| Formula | Space group | System | Method | Remark | Result |
|---|---|---|---|---|---|
| (110) surface of α-PdCl₂ | - | reaction Pd(Me2amd)* + Cl* → Pd vacancy + PdCl(Me2amd)(g) (Me2amd = N,N'-dimethylacetamidinate) at a top Pd atom (originally bonded to 4 Cl), cell area 1.55 nm² | HSE06-D3(BJ)//r²SCAN+rVV10 | not checked against measurements | desorption energy of the etch product 4.48 eV |
| oxygen-vacancy–fluorine complex near the interface of HfO₂-capped GaN(0001) | - | 0.8 Å deep in a-HfO₂ on Ga-face GaN (0001), interface 1 | HSE06 | one site in one model; shallow levels aren't counted; includes a wider rearrangement of the stack | stable charge across the gap of GaN 1 e |
| diamond cubic silicon | Fd-3m | interstitial Cl atom paired with Bi at a substitutional site (Clᵢ–Bi_Si), total spin moment of 1 μB in the +1 charge state and 0 μB in the 0 charge state | DD-r²SCAN | it has rearranged away from the named sites; one charge is never the lowest (negative U); the pair isn't bound at some charges | transition level above valence band (+1/0) 0.45 eV; transition level below conduction band (+1/0) 0.70 eV |
| antimony telluride | - | knocked-on tellurium atom, tetradymite structure, primary knock-on atom coordinated by 3 Sb, 140-atom simulation cell at 0 K with the r2SCAN+rVV10 lattice, recoil roughly antiparallel to one bond (about 3° off), 86° from the nearest bond direction, 122° from [0001], straight-line path passing 1.2 Å from the Te atom 3.7 Å ahead, single 11.9 eV recoil event | r²SCAN molecular dynamics | - | potential energy over the perfect crystal's (at 78.66 fs) 4.75 eV; potential energy over the perfect crystal's (at 121.04 fs) 6.85 eV; potential energy over the perfect crystal's (at 180.47 fs) 8.57 eV; potential energy over the perfect crystal's (at 262.97 fs) 8.05 eV; potential energy over the perfect crystal's (at 397.97 fs) 6.90 eV; potential energy over the perfect crystal's (at 592.97 fs) 6.38 eV |
| amorphous In-Ga-Zn oxide (In:Ga:Zn = 2:3:1) | - | In atom (bonded to 6 O; 2.80 Å from the defect) at interstitial H (charge +1; as a hydroxyl; nearest metals Ga at 2.5 Å, Ga at 2.6 Å, Ga at 2.6 Å, Zn at 2.7 Å and In at 2.8 Å) | r²SCAN | such values missed their lab check, which had only other elements; a learned potential made the glass | quadrupole coupling C_Q of ¹¹⁵In 251 MHz; field-gradient asymmetry η 0.28 |
| reaction Ti(NH3)CpCl* → Ti(NH3)(Cp)* + Cl* on N/Ti-terminated TiN(100) | - | - | harmonic transition-state theory on optB88-vdW//rev-vdW-DF2 | the same calculation in rev-vdW-DF2 missed its lab check on barriers; a lower minimum than the products' lies just after the saddle | log10 of the backward rate constant in s⁻¹ (300 °C, per site at unit coverages) 12.7 |
| α-cristobalite SiO₂(101) surface with 4.9 single silanol groups per nm² | - | band of the antisymmetric N-C stretch of CH3 bonded to N (3 modes per cell) at the reacting site after the step B-O-H* + Hf(NMe2)4 → B-O-Hf(NMe2)3* + HNMe2 (earlier: BCl3 binds at O-H and loses Cl as HCl, then H2O replaces the grafted group's Cl with OH, releasing HCl (twice)), simulation cell of 1.6 nm² | rev-vdW-DF2 | the product may have lower forms | mean length of the stretching bonds 1.456 Å |
| interstitial H in non-crystalline Sn-Zn oxide of metal ratio Sn:Zn = 1:1 | - | number of atoms: 155, sample index: 2, Fermi level: CBM, reference: ½H₂ | HSE06 (relaxed in HSE06) | a learned potential made the glass; not checked against measurements; includes a lasting rearrangement of the glass | formation energy at the most stable site (charge -1, as a hydroxyl beside two trapped electrons) -0.23 eV |
| HfO₂(001) (monoclinic, clean surface) | - | O atom (bonded to O, and to 2 Hf of the surface) of intact adsorbed O3, at a coverage of 0.95/nm² | r²SCAN on r²SCAN+rVV10 geometries | the surface is metastable, as it has a lower form; at best metastable, as a reacted form is lower; a bond of the surface opens; less sure, as electrons probably drifted into a level that the hole pulls down | Bader charge of O (with the core hole, counting its charge) -0.49 e; adsorbate's gain of Bader electrons with the core hole (which overstates the charge transfer) 0.45 |
| rock-salt magnesium oxide | - | substitutional Pt on the Mg site (Pt_Mg), total spin moment of 1 μB in the +1 charge state and 2 μB in the 0 charge state | DD-r²SCAN | such values missed their lab check | relaxation energy (charge +1, from the geometry of charge 0) 1.74 eV; Huang Rhys factor (charge +1, from the geometry of charge 0) 24; effective phonon energy (charge +1, along the +1/0 configuration coordinate) 68 meV; relaxation energy (charge 0, from the geometry of charge +1) 1.90 eV; Huang Rhys factor (charge 0, from the geometry of charge +1) 28; effective phonon energy (charge 0, along the +1/0 configuration coordinate) 65 meV |
| Mo | Im-3m | cleavage through a sheet of Au on Mo sites in the (100) plane, 2.52 Au per nm² or 1 per 4 primitive cells of the plane, neutral cell, cut between atomic planes 1.58 Å apart | r²SCAN | this method missed its lab check; r2SCAN probably overstates the clean faces' magnetism | change in the relaxed work of separation per Au atom (its segregation energy from the crystal to the new surface, negative if it embrittles) -2.77 eV; relative change in the relaxed work of separation (from the pure crystal's) -16.4 % |
| cadmium telluride | F-43m | Te-site S at the 30° Cd-core Shockley partial, Burgers vector 1/6⟨112⟩, line along ⟨110⟩, glide plane (111), core structure: glide set, unreconstructed, one defect per 18.5 Å of line | r²SCAN | - | distance from S to its nearest atom (in the bulk, charge 0) 2.60 Å; Löwdin charge of S (in the bulk, charge 0) -1.10 e; relaxation volume (in the bulk, charge 0) -22.9 Å³ |